DFT results

With PBEsol+D3(BJ), we obtain for neutral V_Ba in barium selenide Ba2Se3 in Cmc21, #36 (supercell size: 30 atoms, chemical potential limit: Se-rich) (remark: doubtful: it includes the strain energy of another functional's geometry) a ΔEf of 1.12 eV.
Calculations on neutral Ti_Zn in titanium zinc nitride Ti4ZnN2 in Cmcm, #63 (42-atom supercell, referenced to the pure elements) with PBEsol yield a ΔEf of 1.99 eV.
Calculations on neutral N_i in strontium vanadium nitride Sr3VN3 in Cmcm, #63 (28-atom supercell, referenced to the pure elements) with r2SCAN yield a ΔEf of -0.69 eV.
With PBEsol+D3(BJ), we obtain for neutral Si_i in calcium zinc silicide CaZn4Si3 in P4/mmm, #123 (32-atom supercell, referenced to the pure elements) (remark: doubtful: it includes the strain energy of another functional's geometry) a ΔEf of 1.69 eV.
Calculations on a neutral N vacancy (site 6 of 8) in Sc5In2GaN8 in Cm (32-atom cell, from the pure elements) with r2SCAN yield a ΔEf of 2.98 eV.
With r2SCAN+SOC, we obtain for neutral C_i in titanium platinum carbide Ti3PtC2 in P63/mmc, #194 (48-atom supercell, referenced to the pure elements) a ΔEf of 0.56 eV.
Calculations on neutral V_Au (site 2 of 3) in strontium gold copper silicide Sr2Au4CuSi3 in P-4m2, #115 (30-atom supercell, referenced to the pure elements) with PET-OMat-S (machine-learned potential) yield a ΔEf of 1.15 eV.
With vdW-DF-cx, we obtain for neutral V_Ir in CaIr2SiGe in I4mm, #107 (25-atom supercell, referenced to the pure elements) (remark: doubtful: it includes the strain energy of another functional's geometry) a ΔEf of 1.86 eV.
Calculations on neutral V_Zr (site 1 of 2) in zirconium tantalum tungsten carbide Zr2Ta2WC5 in Cm, #8 (30-atom supercell, referenced to the pure elements) with r2SCAN yield a ΔEf of 5.26 eV.
With PBEsol, we obtain for a neutral Lu vacancy in LuTaO4 in P21/c (48-atom cell, from the pure elements) a ΔEf of 14.10 eV.
With r2SCAN+SOC, we obtain for neutral N_i in BaPtPd2Ga4 intermetallic in R-3m, #166 (32-atom supercell, referenced to the pure elements) (remark: doubtful: it includes the strain energy of another functional's geometry) a ΔEf of 0.94 eV.
Calculations on neutral Ti_Pd in Ti2Pt3Pd3 intermetallic in P63/mmc, #194 (48-atom supercell, referenced to the pure elements) with PBEsol yield a ΔEf of 0.27 eV.
With r2SCAN+SOC, we obtain for neutral V_C (site 8 of 8) in ordered Hf0.625Zr0.375C in P3m1, #156 (48-atom supercell, referenced to the pure elements) (remark: doubtful: it includes the strain energy of another functional's geometry) a ΔEf of 1.05 eV.
Calculations on neutral V_Al (site 1 of 3) in MoRu4Al3 intermetallic in P4/mmm, #123 (32-atom supercell, referenced to the pure elements) with LDA (remark: doubtful: it includes the strain energy of another functional's geometry) yield a ΔEf of 4.39 eV.
Calculations on neutral V_Bi in Mg3Rh3Bi intermetallic in R-3m, #166 (28-atom supercell, referenced to the pure elements) with PBEsol yield a ΔEf of 2.64 eV.
Calculations on neutral Ca_i in Ca5SbP2 in I4/mcm, #140 (32-atom supercell, referenced to the pure elements) with HSE06 (remark: doubtful: it includes the strain energy of another functional's geometry) yield a ΔEf of 2.48 eV.
With MS1, we obtain for neutral Ge_V in SrGeV2O8 in P-3, #147 (36-atom supercell, referenced to the pure elements) (remark: doubtful: it includes the strain energy of another functional's geometry) a ΔEf of 5.00 eV.
With HSE06, we obtain for a neutral O vacancy (site 2 of 2) in BaO2 in Cmce (24-atom cell, O-rich) (remark: doubtful: it includes the strain energy of another functional's geometry) a ΔEf of 0.92 eV.
With PBEsol, we obtain for neutral Pt_Co (site 1 of 2) in IrCo6Pt intermetallic in P-6m2, #187 (24-atom supercell, referenced to the pure elements) a ΔEf of 0.22 eV.
Calculations on neutral V_Lu (next to 2 S and 4 Se) in ordered LuSe0.75S0.25 in Pm-3m, #221 (32-atom supercell, referenced to the pure elements) with PET-OMat-S (machine-learned potential) yield a ΔEf of -0.30 eV.
With r2SCAN+rVV10, we obtain for neutral As_Pd (14-fold site) in palladium arsenide Pd3As in P1, #1 (supercell size: 32 atoms, chemical potential limit: Pd-rich) (remark: doubtful: it includes the strain energy of another functional's geometry) a ΔEf of 2.92 eV.
Calculations on neutral Li_Al in lithium zinc aluminum oxide LiZn2AlO4 in I-42m, #121 (40-atom supercell, referenced to the pure elements) with r2SCAN yield a ΔEf of 7.85 eV.
With r2SCAN+SOC, we obtain for neutral Au_Ti in Ti2MoAu intermetallic in Fm-3m, #225 (32-atom supercell, referenced to the pure elements) (remark: doubtful: it includes the strain energy of another functional's geometry) a ΔEf of 1.09 eV.
With PBEsol, we obtain for neutral Ir_B in iridium copper boride IrCuB in Fdd2, #43 (24-atom supercell, referenced to the pure elements) a ΔEf of 4.35 eV.